According to TASK, Sr substituting for K (9-fold site) in KInBr3 in P-3 (1 in 8) has a total magnetic moment per cell of 1 μ_B and a largest single-site spin moment (m<sub>max</sub>) of 0.251 μ_B.

According to BEEF-vdW, the (11-20) surface of LiBaInCl6 in P312 (9.9 Å film) (remark: doubtful: it includes the strain energy of another functional's geometry) has a surface energy γ of 0.28 J/m^2.

According to DFT (PBEsol), manganese on the silver site in tetragonal AgGa<sub>2</sub>Se<sub>4</sub> in P-42m, tetragonal (1 out of 4) has a density of states N(E) averaged over approximately E<sub>F</sub> ± 0.4 eV of 0.370 states/eV per atom, a near-E<sub>F</sub> spin polarization of 19.73 %, a total magnetic moment per cell of 3.692 μ_B and a largest single-site spin moment (m<sub>max</sub>) of 3.791 μ_B.

According to r2SCAN meta-GGA, B19 WIr (110) (10.5 Å thick film) has a density of states N(E) averaged over approximately E<sub>F</sub> ± 0.2 eV of 0.764 states/eV per atom.

At the HSEsol level, orthorhombic Mn<sub>2</sub>ZrWO<sub>8</sub> (010) in Cmmm, orthorhombic (7.0 Å thick film) (remark: not the ground state) shows a magnetization M of 0.67 μB/atom.

According to r2SCAN meta-GGA, orthorhombic YCuS<sub>2</sub> (100) in Pnma, orthorhombic (6.6 Å thick film) has an E<sub>vac</sub> − E<sub>CBM</sub> of 3.21 eV.

According to HISS, tetragonal La<sub>4</sub>SnPb<sub>3</sub>O<sub>4</sub> in I4mm, tetragonal (remark: doubtful) has a density of states N(E) averaged over approximately E<sub>F</sub> ± 0.4 eV of 0.189 states/eV per atom.

At the SevenNet-l3i5 (machine-learned potential) level, selenium on the sulfur site in 1T-niobium disulphide in P-3m1, trigonal (1 out of 18) (remark: doubtful: it includes the strain energy of another functional's geometry) shows a substitution energy E<sub>sub</sub> of 0.25 eV.

At the DFT (PBEsol) level, monoclinic Pd<sub>2</sub>InGa<sub>2</sub> in Cm, monoclinic shows a volume per atom of 17.2 Å3/atom.

At the HSE06 hybrid DFT level, tetragonal ordered PbSe<sub>0.75</sub>Te<sub>0.25</sub> in P4/mmm, tetragonal shows a volume per atom of 30.7 Å3/atom.

At the DFT (PBEsol) level, the (110) surface of Pd2Cu in I4/mmm (9.6 Å film) shows a work function Φ of 5.15 eV.

According to DFT (PBEsol), monoclinic Ti<sub>3</sub>V<sub>2</sub>N<sub>4</sub> (001) in C2/m, monoclinic (12.4 Å thick film) has a density of states N(E) averaged over approximately E<sub>F</sub> ± 0.2 eV of 0.621 states/eV per atom.

At the DFT (PBEsol) level, cubic Mn<sub>8</sub>N (111) in Fm-3m, cubic (16.5 Å thick film) (remark: doubtful) shows a density of states N(E) averaged over approximately E<sub>F</sub> ± 0.2 eV of 0.873 states/eV per atom, a near-E<sub>F</sub> spin polarization of -27.88 % and a largest single-site spin moment (m<sub>max</sub>) of 2.765 μ_B.

According to DFT-LDA, In substituting for Co in Co2ZrSi2 in I4/mmm (1 in 10) has a density of states N(E) averaged over approximately E<sub>F</sub> ± 0.4 eV of 0.634 states/eV per atom.

At the r2SCAN meta-GGA level, Ta2NbW3 in Cmmm shows a lattice constant a of 4.573 Å, a cell parameter along the b axis of 13.67 Å and a unit-cell parameter c of 6.446 Å.

According to DD-PBE0, trigonal CdZn<sub>2</sub>S<sub>3</sub> in P31m, trigonal has a theoretical widest band gap in the vicinity of the Fermi level of 3.097 eV and a theoretical occupied-unoccupied gap of 3.097 eV.